ωB97M-V without VV10//ωB97X-D3(BJ) run on gaseous Ti(OH)3, name: trihydroxotitanium finished: total dipole moment = 0.01 D
optB88-vdW//r2SCAN+rVV10 run on amorphous MoO3 with an OH density of 4.1 nm⁻², as a model of native Mo oxide, reaction MoCl5 → MoCl4* + Cl* at a full inhibitor layer of butanethiol (bound by BuSH + OH* → C4H9S* + H2O; 4.1 per nm²), supercell area of 1.46 nm² (remark: not checked against measurements; a product has no bond to the surface, and might desorb; a surface atom is drawn up, over an unknown barrier; includes a rearrangement of the surface; may be too low, as electrons probably enter the slab's coarsely sampled conduction band; one patch of a glass that a learned potential made; other bonds change too) finished: adsorbed-product state energy with respect to the isolated reactants = -0.88 eV